Q: What does r2SCAN give for LaZn₄Si₃ (P4/mmm)?
A: The Fermi-level DOS projected onto La 5d orbitals (per eV per La atom) is 0.29, the Fermi-level DOS projected onto La 4f orbitals (per eV per La atom) is 0.12, the Fermi-level DOS projected onto Zn 3d orbitals (per eV per Zn atom) is 0.008 and the Fermi-level DOS projected onto Si 3p orbitals (per eV per Si atom) is 0.18.

Task: estimate the r2SCAN result for HfMoGe (Pnma).
Answer: L* value 77, CIELAB a* -1, yellowness (b*) 2 and C* 2

Task: estimate the r2SCAN result for the 119Sn Mössbauer spectrum of CaPtInSn (Cmc2₁).
Answer: δ(Sn) relative to CaSnO₃ or SnO₂ 1.80 mm/s, electric quadrupole splitting at the tin nucleus -0.78 mm/s, Vzz at the Sn nucleus 9.41 ×10²¹ V/m² and electric field gradient asymmetry η at the tin nucleus 0.19

Task: estimate the r2SCAN result for Hf₂Pd₃ (Cmcm).
Answer: ε2 at 0.5 eV excluding the intraband (Drude) term 43, ε2 at 0.75 eV excluding the intraband (Drude) term 43, ε2 at 1 eV excluding the intraband (Drude) term 30, ε2 at 1.25 eV excluding the intraband (Drude) term 17, ε2 at 1.5 eV excluding the intraband (Drude) term 8.0 and ε2 at 2 eV excluding the intraband (Drude) term 8.0

Q: What does r2SCAN give for MgPt₄Zn₈ (I4/mmm)?
A: The volume per atom is 15.7 A^3/atom.

Task: estimate the r2SCAN result for CaCuAl3 (Pnma).
Answer: average partial charge on calcium by Bader partitioning 1.29 e, average partial charge on copper by Bader partitioning -2.69 e and average partial charge on aluminum by Bader partitioning 0.46 e

Task: estimate the r2SCAN+U result for CuPtO₂ (Pmmm).
Answer: D(EF) with spin-orbit interaction 0.35 per eV per atom

Q: What does r2SCAN give for LiYCl₄ (I4₁/a)?
A: The average partial charge on lithium by Bader partitioning is 0.91 e, the average partial charge on yttrium by Bader partitioning is 2.22 e and the average partial charge on chlorine by Bader partitioning is -0.78 e.